Computed values

[r²SCAN+rVV10] a-Si–B–Al–O–N (26 at.% Si, 9 at.% B, 2.6 at.% Al, 48 at.% O and 14.3 at.% N) (remark: a learned potential made the glass): density ρ = 2.282 g/cm³, Young's modulus = 76.9 GPa, ⟨CN_cation⟩ = 3.72, average distance between bonded atoms = 1.613 Å, energy of formation ΔEf = -2.37 eV/atom
[r²SCAN+rVV10] a-SiSeS (atomic ratio Si:Se:S = 12:29:59) (remark: a learned potential made the glass): density ρ = 2.616 g/cm³, Young's modulus = 10.2 GPa, average atomic coordination = 2.24, average distance between bonded atoms = 2.173 Å, energy of formation ΔEf = -0.150 eV/atom
[r²SCAN+rVV10] a-SbSeS (atomic ratio Sb:Se:S = 40:47:13) (remark: a learned potential made the glass): density ρ = 5.006 g/cm³, Young's modulus = 19.9 GPa, average atomic coordination = 2.50, average distance between bonded atoms = 2.611 Å, energy of formation ΔEf = -0.201 eV/atom
[r²SCAN+rVV10] a-InGeSe (atomic ratio In:Ge:Se = 6:23:71) (remark: a learned potential made the glass): density ρ = 4.345 g/cm³, Young's modulus = 15.5 GPa, average atomic coordination = 2.67, average distance between bonded atoms = 2.430 Å, energy of formation ΔEf = -0.214 eV/atom
[r²SCAN+rVV10] a-Si–Ca–Y–O–N (25.8 at.% Si, 13.7 at.% Ca, 3.4 at.% Y, 30.2 at.% O and 26.8 at.% N) (remark: a learned potential made the glass): density ρ = 3.100 g/cm³, Young's modulus = 115 GPa, ⟨CN_cation⟩ = 4.85, average distance between bonded atoms = 2.066 Å, energy of formation ΔEf = -2.29 eV/atom
[r²SCAN+rVV10] amorphous Sb25Ga15Se60 (remark: a learned potential made the glass): density ρ = 5.066 g/cm³, Young's modulus = 23.9 GPa, average atomic coordination = 2.83, average distance between bonded atoms = 2.563 Å, energy of formation ΔEf = -0.347 eV/atom
[r²SCAN+rVV10] a-Si–B–La–O–N (21.5 at.% Si, 12.5 at.% B, 5.1 at.% La, 43.8 at.% O and 17 at.% N) (remark: a learned potential made the glass): density ρ = 3.011 g/cm³, Young's modulus = 80.6 GPa, ⟨CN_cation⟩ = 4.01, average distance between bonded atoms = 1.799 Å, energy of formation ΔEf = -2.37 eV/atom
[r²SCAN+rVV10] a-Si–Al–O–N (33.6 at.% Si, 5 at.% Al, 35 at.% O and 26.4 at.% N) (remark: a learned potential made the glass): density ρ = 2.721 g/cm³, Young's modulus = 147 GPa, ⟨CN_cation⟩ = 4.00, average distance between bonded atoms = 1.702 Å, energy of formation ΔEf = -2.07 eV/atom
[r²SCAN+rVV10] a-Al24.7Si12.7O62.5 (remark: a learned potential made the glass): density ρ = 2.886 g/cm³, Young's modulus = 126 GPa, ⟨CN_cation⟩ = 4.32, average distance between bonded atoms = 1.749 Å, energy of formation ΔEf = -3.09 eV/atom
[r²SCAN] amorphous Ni79Si21 (remark: a learned potential made the glass): density ρ = 8.056 g/cm³, average atomic coordination = 12.1, average distance between bonded atoms = 2.464 Å, energy of formation ΔEf = -0.250 eV/atom
[r²SCAN] amorphous FeCoB alloy (atomic ratio Fe:Co:B = 60:21:19) (remark: a learned potential made the glass): density ρ = 7.603 g/cm³, average atomic coordination = 12.3, average distance between bonded atoms = 2.466 Å, energy of formation ΔEf = 0.0112 eV/atom
[r²SCAN+rVV10] a-Al–B–O–N (22.2 at.% Al, 20.5 at.% B, 43.5 at.% O and 13.7 at.% N) (remark: a learned potential made the glass): density ρ = 2.661 g/cm³, Young's modulus = 122 GPa, ⟨CN_cation⟩ = 3.79, average distance between bonded atoms = 1.669 Å, energy of formation ΔEf = -2.42 eV/atom